Calculated properties

Q: What does r²SCAN give for Ga₄PdIr₃Ca₂ (P4̄m2)?
A: The colour CIELAB (L*) is 83, the colour CIELAB (a*) is 0.00, the colour CIELAB (b*) is 4 and the colour CIELAB (C*) is 4.

Task: estimate the r²SCAN+rVV10 result for KPaAs2 (R-3m).
Answer: hole mass (in the ab plane) 1.2 m_e and hole mass (along c) 22 m_e

Task: estimate the r²SCAN+rVV10 result for MnRbSe₂ (I4̄m2).
Answer: site moments (Mn) 3.91 μB and site moments (Se) -0.12 μB

Task: estimate the r²SCAN result for Sn₆Nb₆Tb (P6/mmm).
Answer: elastic constant (C11) 245 GPa, elastic constant (C12) 81.2 GPa, elastic constant (C13) 61.3 GPa, elastic constant (C33) 234 GPa and elastic constant (C44) 76.9 GPa